DFT results

Compound	Space group	System	Functional	Remark	Principal ²⁹Si hyperfine value (smallest in size) [MHz]	Principal ²⁹Si hyperfine value (middle in size) [MHz]	Principal ²⁹Si hyperfine value (largest in size) [MHz]
diamond cubic Si	Fd-3m	Pt on Si's site next to interstitial C, charge +1, spin 1/2, about Cs symmetry, nucleus: Si with 1 C at 1.81 Å, 3 Si at 2.34 to 2.44 Å and 1 Pt at 2.45 Å, 1.81 Å from the atom with the most spin	DFT-HSE06	the isotropic part lacks core polarization	31.3	35.3	36.8
4H-silicon carbide	-	P–vacancy defect pair (P<sub>Si</sub>–Vac<sub>C</sub>), 4H polytype, charge +2, spin 1/2, on the quasi-cubic site of C and the quasi-cubic site of Si, about C3v symmetry, nucleus: Si with 3 C at 1.85 to 1.86 Å, 3.25 Å from the atom with the most spin, mean of 3 alike	DFT-HSE06	the isotropic part lacks core polarization	-34.2	-35.7	-56.9